DFT results

Au$_{3}$Te$_{6}$Br$_{2}$Cl [P1]
functional: rVV10
bulk modulus: 35 GPa

NiVO$_{4}$(001) surface [C2/m], d$_{slab}$ = 12.0 Å
functional: r²SCAN
work function: 6.85 eV

L12 TiIr3 [Pm-3m], W substituting for Ti, 1 in 8
functional: r²SCAN+SOC
substitution energy: 1.25 eV

InAlAsSb(100) surface [Pmn2$_{1}$], d$_{slab}$ = 6.5 Å
functional: r²SCAN
electron affinity: 4.27 eV

TiMnRhSn [F-43m], Fe$_{Mn}$ center, on 1 of 8 sublattice sites
functional: r²SCAN
remark: doubtful: the moment doesn't fit the electron count, so bands are partly filled on this k-mesh
net spin moment of the cell: 23.15 μB
largest spin moment on one atom: 3.841 μB

V$_{3}$Co [Pm-3n], Bi$_{V}$ center, on 1 of 24 sublattice sites
functional: HSE06
substitution energy: 2.28 eV

In$_{4}$Ga$_{3}$P$_{6}$As [R3m], Ge$_{P}$ center (site 1 of 6), on 1 of 18 sublattice sites
functional: MS1
remark: doubtful: the moment doesn't fit the electron count, so bands are partly filled on this k-mesh
theoretical widest gap near the Fermi level: 0.560 eV
theoretical gap between filled and empty levels: 0.000 eV

thortveitite (scandium disilicate) [C2/m], Lu$_{Sc}$ center, on 1 of 6 sublattice sites
functional: HSE06
remark: doubtful: it includes the strain energy of another functional's geometry
substitution energy: -0.09 eV

Mn$_{3}$Co$_{8}$Si$_{5}$ [Pm-3m], neutral Co$_{Si}$ center (site 1 of 3), supercell of 32 atoms
functional: PBEsol
density of states within about 0.4 eV of the Fermi level: 0.483 states/eV per atom
spin polarisation near the Fermi level: 15.65 %
net spin moment of the cell: 35.01 μB
largest spin moment on one atom: 2.960 μB

Sr$_{2}$CuP$_{2}$O$_{8}$(001) surface [C2/m], d$_{slab}$ = 12.6 Å
functional: HISS
remark: not the ground state
ionization energy: 7.82 eV

SrCaO$_{2}$ [I4$_{1}$/amd]
functional: HSE06
volume: 15.6 Å³ per atom

Sc4CdAg [Cmmm]
functional: MACE-MPA-0 (machine-learned potential)
volume: 22.9 Å³ per atom

Hf$_{3}$Rh$_{2}$Al$_{3}$ [P-62m], neutral H$_{i}$ center, supercell of 24 atoms
functional: PBEsol
density of states within about 0.4 eV of the Fermi level: 0.453 states/eV per atom

SrZn2In [R3m]
functional: HSE06
theoretical band gap: 0.00 eV

V4Ru4Ni5 [I4/m], (101) surface, 10.4 Å film
functional: HISS
remark: doubtful: it includes the strain energy of another functional's geometry
surface energy: 2.80 J/m²

ScIr$_{2}$Ga$_{4}$(0001) surface [R-3m], d$_{slab}$ = 13.8 Å
functional: HSE06
density of states within about 0.2 eV of the Fermi level: 0.409 states/eV per atom

LaScCu4 [P6/mmm], (10-10) surface, 3.7 Å film
functional: HISS
remark: doubtful: it includes the strain energy of another functional's geometry
surface energy: 1.38 J/m²

NbIr [Pmma], Ta substituting for Nb (site 1 of 2), 1 in 12
functional: TM
density of states within about 0.4 eV of the Fermi level: 0.859 states/eV per atom

Fe$_{3}$Ge [Fm-3m], Re$_{Fe}$ center (next to 4 Fe and 4 Ge), on 1 of 24 sublattice sites
functional: PBEsol
density of states within about 0.4 eV of the Fermi level: 0.863 states/eV per atom
spin polarisation near the Fermi level: -3.25 %
net spin moment of the cell: 40.76 μB
largest spin moment on one atom: 2.590 μB

NbMoGe$_{4}$ [C2/m], vanadium-on-Mo substitution, on 1 of 6 sublattice sites
functional: HSE06
substitution energy: 0.10 eV

hexagonal gadolinium indate
functional: r²SCAN
largest spin moment on one atom: 6.930 μB

phi-AgIn2 [I4/mcm], Ir substituting for Ag, 1 in 8
functional: MS1
remark: doubtful: it includes the strain energy of another functional's geometry
substitution energy: -0.25 eV

Ni$_{3}$Fe(11-20) surface [R-3m], d$_{slab}$ = 3.7 Å
functional: PBEsol
work function: 4.49 eV

ScInO(10-11) surface [R-3m], d$_{slab}$ = 11.8 Å
functional: r²SCAN
remark: doubtful
density of states within about 0.2 eV of the Fermi level: 0.246 states/eV per atom